## wurtzite GaP, neutral v_Ga
DFT (r2SCAN) results
total magnetic moment change ΔM upon vacancy formation: 1.09 Bohr magnetons

## ScLiSi2O6 clinopyroxene (C2/c, No. 15), neutral v_O
DFT (r2SCAN) results
total magnetic moment change ΔM upon vacancy formation: 0.00 Bohr magnetons

## AlPd2MgLa (P4/nmm, No. 129), neutral v_Pd
DFT (r2SCAN) results
total magnetic moment change ΔM upon vacancy formation: 0.00 Bohr magnetons

## InSc2Se (P63/mmc, No. 194), neutral v_In
DFT (r2SCAN) results
total magnetic moment change ΔM upon vacancy formation: 1.28 Bohr magnetons

## GaInZn3O6 (R3m, No. 160), neutral v_Zn
DFT (r2SCAN) results
total magnetic moment change ΔM upon vacancy formation: 1.92 Bohr magnetons

## Cd3SiO5 (P4/nmm), neutral Cd vacancy
DFT (r2SCAN) results
total magnetic moment change ΔM upon vacancy formation: 2 Bohr magnetons

## SnHf3O8 (P2, No. 3), neutral v_O
DFT (r2SCAN) results
total magnetic moment change ΔM upon vacancy formation: 0.00 Bohr magnetons

## Heusler AlHfNi2, neutral v_Ni
DFT (r2SCAN) results
total magnetic moment change ΔM upon vacancy formation: 0.00 Bohr magnetons

## SiO2 (P6222, No. 180), neutral v_Si
DFT (r2SCAN) results
total magnetic moment change ΔM upon vacancy formation: 0.00 Bohr magnetons

## Rb2TeCl4 (I4/mmm, No. 139), neutral v_Te
r²SCAN+rVV10 results
remark: unsure
total magnetic moment change ΔM upon vacancy formation: 0.00 Bohr magnetons

## Li2Mn4N3 (P21/c), neutral N vacancy
DFT (r2SCAN) results
total magnetic moment change ΔM upon vacancy formation: 0.66 Bohr magnetons

## InGa3Se4 (P63mc), neutral Se vacancy
r²SCAN+rVV10 results
total magnetic moment change ΔM upon vacancy formation: 0.00 Bohr magnetons